Compound, Symmetry, Case, Method, Remark, Result
Ti2Al3, -, "(100) film, about 8 Å thick ({110} on the underlying cubic axes), with Ge for the outermost Al", HSE06, -, theoretical band gap Eg 0.00 eV
CePtBi, #216, -, LDA, doubtful: it includes the strain energy of another functional's geometry, E_form -0.85 eV/atom
ordered Sn0.125Ge0.625Si0.25, #82, -, LDA, doubtful: the gap is so narrow that the bands may be crossed or inverted, theoretical band gap Eg 0.14 eV
Ir2AgPt3Ni2Al8, Amm2, -, PBEsol, -, volume 13.7 Å³/atom
ordered Sc0.25Al0.75N, #156, "Hg incorporated on the Al sublattice (site 4 of 6), substitution level 1/18", HLE16, -, M_tot per cell 1.002 μ_B; max. atomic spin moment ms 0.286 μ_B
SrNiCuSi, P-6m2, -, PBEsol, -, E_form -0.42 eV/atom
SnTeS4, Pmn21, "sheet, 2 layers", TPSS, -, CBM depth below vacuum 5.07 eV
Zn3S2Te, #156, -, PET-OMAD-S+D3(BJ) (machine-learned potential), -, volume 21.3 Å³/atom